Computed values

(101) face of alpha-cristobalite SiO2 carrying 4.9 hydroxyls per square nanometre as single silanols, C atom (bonded to H and 2 C; one of 4 alike) of intact adsorbed ScCp3, adsorption density 0.61 nm⁻² / PBEsol ΔSCF on r2SCAN+rVV10 geometries (remark: its lab check passed, but had no case like this; partly dissociated, with a bond stretched by over 18%) / core-level C 1s binding energy (from the vacuum level of the adsorbate-free surface, calibrated to one measured line) 288.60 eV
gaseous hexafluoroacetylacetone (enol) (Hhfac), C atom (bonded to 3 F and C; C-F 1.32 to 1.35 Å, C-C 1.54 Å), molecule in isolation / HSE06 ΔSCF on r2SCAN+rVV10 geometries / core-level C 1s binding energy (from the vacuum level, calibrated to one measured line) 299.05 eV / core-level C 1s binding-energy shift (relative to C bonded to 4 H in gaseous CH4) 8.21 eV
Si(110):H with a single H on every topmost Si atom, C atom (in C5H9O2; bonded to H and 2 C) of reacted acetylacetone (enol) (turned into C5H9O2 (with H from the slab, on Si)), adsorption density 0.80 nm⁻² / r2SCAN ΔSCF on r2SCAN+rVV10 geometries (remark: other products may be lower) / core-level C 1s binding energy (from the vacuum level of the adsorbate-free surface, calibrated to one measured line) 288.69 eV
O(2×2)/Ru(0001) surface with hcp-site O at 1/4 ML coverage, C atom (bonded to 3 H and N; one of 8 alike) of intact adsorbed Hf(NMe2)4, adsorption density 0.99 nm⁻² / PBEsol ΔSCF on r2SCAN+rVV10 geometries (remark: its lab check passed, but had no case like this) / core-level C 1s binding energy (from the Fermi level, calibrated to one measured line) 284.91 eV
pristine Cu(111), C atom (bonded to 3 H and Si; one of 3 alike) of intact adsorbed SiMe3Cl, adsorption density 1.14 nm⁻² / RPBE ΔSCF on r2SCAN+rVV10 geometries (remark: its lab check passed, but had no case like this; the hole is probably overscreened in this small cell) / core-level C 1s binding energy (from the Fermi level, calibrated to one measured line) 284.45 eV
hydroxylated monoclinic HfO2(-111), with 2.3 terminal OH and 2.3 bridging OH per nm², C atom (in C8H13HfO; bonded to H, 2 C and Hf; one of 4 alike) of the adsorbed product of the step O-H* + Hf(MeCp)2Me(OMe) → O-Hf(MeCp)Me(OMe)* + MeCpH, coverage 0.76 per nm² / PBEsol ΔSCF on r2SCAN+rVV10 geometries (remark: its lab check passed, but had no case like this; the product may have lower forms) / core-level C 1s binding energy (from the vacuum level of the adsorbate-free surface, calibrated to one measured line) 289.62 eV
β-Si3N4(0001) surface with 6.0 NH2 and 6.0 NH groups per nm², C atom (in C2H6Al; bonded to 3 H and Al; one of 2 alike) of the adsorbed product of the step N-H* + AlMe3 → N-AlMe2* + CH4, adsorption density 0.67 nm⁻² / r2SCAN ΔSCF on r2SCAN+rVV10 geometries (remark: its lab check passed, but had no case like this; the product may have lower forms) / core-level C 1s binding energy (from the vacuum level of the adsorbate-free surface, calibrated to one measured line) 286.84 eV
pristine RuAl (110) facet, C atom (bonded to 3 F and C) of intact adsorbed CF3COOH, adsorption density 1.00 nm⁻² / RPBE ΔSCF on r2SCAN+rVV10 geometries (remark: its lab check passed, but had no case like this) / core-level C 1s binding energy (from the Fermi level, calibrated to one measured line) 291.48 eV
pristine W(110), C atom (in C2H5O; bonded to 2 H, O and C) of reacted Si(OEt)4 (split into C6H15O3Si (on W) and C2H5O (on W)), adsorption density 0.88 nm⁻² / PBEsol ΔSCF on r2SCAN+rVV10 geometries (remark: its lab check passed, but had no case like this; other products may be lower) / core-level C 1s binding energy (from the Fermi level, calibrated to one measured line) 286.31 eV
bare alpha-Al2O3 (0001), C atom (bonded to 3 H and C; 2.7 Å above the adsorbate-free surface's top heavy atom) of intact adsorbed Ru(EtCp)2, adsorption density 0.73 nm⁻² / PBEsol ΔSCF on r2SCAN+rVV10 geometries (remark: its lab check passed, but had no case like this) / core-level C 1s binding energy (from the vacuum level of the adsorbate-free surface, calibrated to one measured line) 290.65 eV
pristine TiN (100) facet, C atom (bonded to H, 2 C and Co; one of 2 alike) of intact adsorbed CoCp(CO)2, adsorption density 0.86 nm⁻² / PBEsol ΔSCF on r2SCAN+rVV10 geometries (remark: its lab check passed, but had no case like this; partly dissociated, with a bond stretched by over 18%) / core-level C 1s binding energy (from the Fermi level, calibrated to one measured line) 284.45 eV
hydroxylated monoclinic ZrO2(-111), with 4.5 bridging OH per nm², C atom (bonded to H, O and 2 C) of intact adsorbed iPrOH, coverage 0.75 per nm² / r2SCAN ΔSCF on r2SCAN+rVV10 geometries (remark: its lab check passed, but had no case like this; a bond of the surface opens) / core-level C 1s binding energy (from the vacuum level of the adsorbate-free surface, calibrated to one measured line) 291.37 eV